First-principles data

We ran binary-encounter-Bethe (BEB) theory on Hartree-Fock orbitals with an ωB97M-V threshold on gaseous PtI3 (name: platinum triiodide) (remark: not checked against measurements; Hartree-Fock's electronic state may differ from DFT's) and found that its k_iz (Maxwellian, T_e = 2 eV) is 8.8e-16 m³/s, its k_iz (Maxwellian, T_e = 3 eV) is 6.5e-15 m³/s, its k_iz (Maxwellian, T_e = 5 eV) is 3.7e-14 m³/s and its k_iz (Maxwellian, T_e = 10 eV) is 1.7e-13 m³/s.
We ran transition-state theory with Eckart tunneling on PBE0-D3(BJ)//ωB97X-D3(BJ) on the gas-phase addition pathway from VOCl3 + HCl to V(OH)Cl4 (remark: not checked against measurements; may be far slower at low pressure) and found that its decadic logarithm of the reaction rate constant in cm³ per molecule per second at 100 °C in the high-pressure limit is -27.4, its decadic logarithm of the reaction rate constant in cm³ per molecule per second at 200 °C in the high-pressure limit is -24.4, its decadic logarithm of the reaction rate constant in cm³ per molecule per second at 300 °C in the high-pressure limit is -22.4 and its decadic logarithm of the reaction rate constant in cm³ per molecule per second at 400 °C in the high-pressure limit is -21.0.